α-cristobalite SiO₂(101) surface with 4.9 NH₂ groups per nm², O atom (bonded to N of the surface) of reacted O3 (split into H2NO (with NH2 from the slab, with no bond to the surface) and O2 (on Si)), 0.61 nm⁻² coverage / r2SCAN ΔSCF on r2SCAN+rVV10 geometries (remark: not checked against measurements; one of several forms of this termination; the surface is metastable, as it has a lower form; other products may be lower) / O 1s BE shift due to initial-state effects (reference: O attached to one O in an isolated O₃ molecule): -1.89 eV